compound; space group; theory; result
wurtzite BP; P63mc; a photodiode's simulation (drift-diffusion, with HSE06's gap and carriers and r2SCAN+rVV10's spectrum); bandwidth-efficiency product 0.00 GHz
ordered CdSe0.2S0.8; R3m; a photodiode's simulation (drift-diffusion, with HSE06's gap and carriers and r2SCAN+rVV10's spectrum); "bandwidth-efficiency product 0.00 GHz; quantum efficiency at 850 nm 0.00 %"
AgYBaTe3; Cmcm; a photodiode's simulation (drift-diffusion, with HSE06's gap and carriers and r2SCAN+rVV10's spectrum); "bandwidth-efficiency product 0.00 GHz; quantum efficiency at 850 nm 0.00 %"
pyrite-type MgO2; -; a photodiode's simulation (drift-diffusion, with HSE06's gap and AMSET on r2SCAN's bands); "bandwidth-efficiency product 0.00 GHz; quantum efficiency at 193 nm 0.00 %"
PtTeBr2; P-1; a photodiode's simulation (drift-diffusion, with HSE06's gap and carriers and r2SCAN+rVV10's spectrum); bandwidth-efficiency product 0.00 GHz
icosahedral boron arsenide (B6As); -; a photodiode's simulation (drift-diffusion, with HSE06's gap and carriers and r2SCAN+rVV10's spectrum); bandwidth-efficiency product 0.00 GHz
lanarkite-type Pb2O5Se; -; a photodiode's simulation (drift-diffusion, with HSE06's gap and AMSET on r2SCAN's bands); "bandwidth-efficiency product 0.00 GHz; quantum efficiency at 470 nm 0.00 %"
cubic AlF3; -; a photodiode's simulation (drift-diffusion, with HSE06's gap and AMSET on r2SCAN's bands); "bandwidth-efficiency product 0.00 GHz; quantum efficiency at 193 nm 0.00 %"